Computed values

Crystal; Symmetry; System; Theory; Remark; Result; experiment
rhombohedral CsUF6; #148; -; DFT (PBEsol); -; "second-order elastic constant C44 3.09 GPa; highest spin moment of any atom 0.838 Bohr magnetons; Poisson's ratio (Voigt–Reuss–Hill average) 0.245; longitudinal wave speed c_L in a polycrystal 1.819 km/s; transverse elastic wave velocity in the polycrystal 1.057 km/s; Debye characteristic temperature from elastic data 128.9 K"; -
rhombohedral MnIr2Sn4; #166; -; MACE-MPA-0 (machine-learned potential); not the ground state; "Voigt–Reuss–Hill shear modulus 19.31 GPa; isotropic Young's modulus in the Voigt–Reuss–Hill (VRH) scheme 54.40 GPa; second-order elastic constant C11 128.9 GPa; second-order elastic constant C12 99.28 GPa; second-order elastic constant C13 81.85 GPa; second-order elastic constant C33 115.9 GPa"; -
trigonal In3Al3P5Sb; #156; -; DFT (PBEsol); -; DOS within ~0.4 eV of E_F 0.101 states/eV per atom; -
orthorhombic SrMoO3; -; +0.75% [001] uniaxial strain; DFT (PBEsol); -; "a 5.563 Å; b-axis lattice constant 7.889 Å; c 5.630 Å; calculated density 6.226 g/cm3; ⟨d_NN⟩ 2.127 Å; shortest Mo–neighbor distance in the first coordination shell 1.974 Å"; unstrained SrMoO3 (cubic perovskite, Pm-3m): density = 6.127 g/cm³ (theoretical density)
Ba2SrFeO6; Fm-3m; -; MS-PBEl; -; heat of formation -2.04 eV/atom; -
C12H8O2S; C2/c; at 1.5 GPa; HSE06+D3; -; theoretical energy band gap 3.65 eV; -
cubic MnTe2; #227; -; PBEsol+DMFT; -; theoretical energy band gap 0.00 eV; -
orthorhombic TaMoRuIr5; #25; -; BLYP; doubtful: it includes the strain energy of another functional's geometry; heat of formation -0.39 eV/atom; -